Calculated properties

Task: estimate the r2SCAN molecular dynamics result for one impact of a neutral 35 eV Ar atom on bare MgO(100) (incident along the normal, aimed at a point 0.1 Å from the middle of the widest gap between the top atoms, on a line that passes 1.40 Å from O at the top and 1.45 Å from Mg at the top, slab at 0 K, depths below the host's highest atom, negative above it) (remark: the total energy wasn't well conserved; one trajectory, not a mean).
Answer: kinetic energy (KE) of the bombarding particle after 30.1 fs 7.86 eV, kinetic energy (KE) of the bombarding particle after 44.3 fs 2.62 eV, kinetic energy (KE) of the bombarding particle after 125 fs 2.32 eV, kinetic energy (KE) of the bombarding particle after 152.3 fs 6.22 eV, kinetic energy (KE) of the bombarding particle after 186 fs 7.28 eV and kinetic energy (KE) of the bombarding particle after 207.9 fs 7.30 eV

Q: What does r2SCAN with half a core hole give for an O atom (neighbours Ga at 1.92 Å (which has 4 O), Zn at 1.96 Å (4 O), Zn at 2.03 Å (3 O), Zn at 2.15 Å (5 O); 2.89 Å from the defect) at an O vacancy (charge 0; the missing O was bonded to 1 Ga and 2 Zn; nearest metals Ga at 1.5 Å, Zn at 1.7 Å, Zn at 2.2 Å, Zn at 3.1 Å and Zn at 3.2 Å) in amorphous phase of In-Ga-Zn-O with 1:1:4 cation stoichiometry (smeared by 1 eV, energy axis anchored to the peak position measured for ZnO) (remark: not checked against measurements; a learned potential made the glass)?
A: The cross section at the 1st of 2 maxima in the O K-edge NEXAFS spectrum is 1.06 Mb and the O K-edge XAS peak cross-section (peak 2 of 2) is 1.33 Mb.

Q: What does PBEsol on HSE06 geometries give for Zn on Ga's site next to a vacancy of O in InGaZnO4 (space group P2/m) (Ga and Zn ordered in rows, charge 0, spin 1/2, on the O site with 2 Ga and 2 Zn at a mean 1.99 Å, about Cs symmetry, nucleus: In with 6 O at 2.16 to 2.21 Å, 4.86 Å from the atom with the most spin, mean of 2 alike) (remark: this charge is never the stable one)?
A: The ¹¹⁵In nuclear quadrupole coupling constant is 147 MHz and the ∫(ρ↑ − ρ↓) dV over the atom's Voronoi cell is 0.004 electrons.

Task: estimate the r2SCAN on HSE06 geometries result for the Zn_Al-Mg_Al associate in wurtzite AlN (charge -1, spin 1/2, about Cs symmetry, nucleus: Al with 4 N at 1.85 to 1.91 Å, 2.97 Å from the atom with the most spin) (remark: the isotropic part lacks core polarization).
Answer: isotropic hyperfine parameter a for ²⁷Al 2.30 MHz and ²⁷Al anisotropic hyperfine constant b (A∥ = a + 2b) 0.32 MHz